crystal, space group, system, functional, result, measured
WAlO4, C2/m, -2% biaxial strain in the (001) plane, hybrid DFT (HSE06), theoretical smallest direct gap 2.349 eV; strain energy 11.26 meV atom⁻¹; mean in-plane normal stress in the tension-positive convention -9.226 GPa, -
cubic SiC2N4, Pn-3m, at 2 GPa, hybrid DFT (HSE06), theoretical smallest direct gap 5.571 eV, -
AlP, P42/mnm, +1% biaxial strain in the (100) plane, DFT (PBEsol), theoretical smallest direct gap 1.570 eV, "unstrained AlP (F-43m): smallest direct gap = 3.6 eV (298 K, at zone centre)"
trigonal NaRbTeCl6, P312, -, DD-RSH-CAM, theoretical smallest direct gap 5.519 eV, -
orthorhombic ZnMg4O5, Immm, -1% biaxial strain in the (010) plane, DFT-LDA, theoretical smallest direct gap 3.683 eV, -
Pb2Zn2S3Te, R3m, -, hybrid DFT (HSE06), theoretical smallest direct gap 1.398 eV; directional harmonic mean hole mass ⟨1/m_h*⟩⁻¹ 0.382 m_0, -
Cd8S5Te3, P3m1, -, hybrid DFT (HSE06), theoretical smallest direct gap 0.704 eV, -
monoclinic InGaBAlP4, Pm, -2.4% uniaxial strain along [001], hybrid DFT (HSE06), theoretical smallest direct gap 1.264 eV; strain energy 5.592 meV atom⁻¹; uniaxial stress σ (positive in tension) -3.831 GPa, -